Computed values

MACE-MPA-0 (machine-learned potential) gives Al2LuYO6 (space group P-3m1) a volume of 11.7 Å³ per atom.
r²SCAN predicts that AlCo2Zr (space group Pm-3m) (remark: doubtful) has a volume of 14.0 Å³ per atom.
HSE06 predicts that ZnCd4Se3STe (space group C2) (Imm2 site ordering, fraction of unlike pairs = 40%) has a volume of 28.1 Å³ per atom.
SevenNet-0 (machine-learned potential) gives Pd8Si2Bi (space group C2/m) (remark: doubtful: it relaxed to a cell whose proportions differ from the given one's by over 8%) a volume of 16.3 Å³ per atom.
r²SCAN gives Ga2Al4AsBi5 (space group P3m1) a volume of 30.5 Å³ per atom.
PET-OMat-S+D3(BJ) (machine-learned potential) gives Bi4S3Te3 (space group Cm) a volume of 29.3 Å³ per atom.
PET-OMat-S (machine-learned potential) gives Al2In3P5 (space group C2/m) ((001)-plane biaxial strain: -1.2%) a volume of 18.9 Å³ per atom.
HSE06 gives MoCo (space group Pmma) a volume of 12.4 Å³ per atom.
MACE-MPA-0+D3(BJ) (machine-learned potential) gives NpO2F2 (neptunyl difluoride) (space group R-3m) a volume of 15.5 Å³ per atom.
PBEsol predicts that Sn4AsP3 (space group Pm-3m) has a volume of 21.6 Å³ per atom.
r²SCAN predicts that RbKIn2P2O (space group I4mm) has a volume of 24.1 Å³ per atom.
r²SCAN predicts that Ti4HfN5 (space group Immm) (+1% [010] uniaxial strain) has a volume of 10.1 Å³ per atom.